r2SCAN with HSE06's shift gives amorphous As<sub>0.39</sub>Sb<sub>0.28</sub>S<sub>0.33</sub> (remark: a learned potential made the glass; this method failed a lab check: Tauc gap, between like materials) a computed Tauc gap energy E<sub>T</sub> of 0.981 eV.
r2SCAN with HSE06's shift gives amorphous Si56Zr24Al20 oxynitride with 10% N (remark: a learned potential made the glass) a computed Tauc gap energy E<sub>T</sub> of 4.87 eV and a refractive index (633 nm) of 1.731.